DFT (PBEsol) run on Tl2Se (space group P-3m1), fixed In2Se cell finished: density of states within about 0.2 eV of the Fermi level = 0.233 states/eV per atom, shear modulus (Hill average) = 14.41 GPa, Young's modulus (Hill average) = 38.99 GPa, elastic constant C11 = 66.33 GPa, elastic constant C12 = 19.49 GPa, elastic constant C13 = 47.82 GPa
r2SCAN meta-GGA run on MoCo4Al5 (space group P4/mmm), -1.2% biaxial strain in the (001) plane finished: density of states within about 0.2 eV of the Fermi level = 0.533 states/eV per atom, energy relative to the unstrained cell = 1.682 meV/atom, mean in-plane stress, positive in tension = -1.372 GPa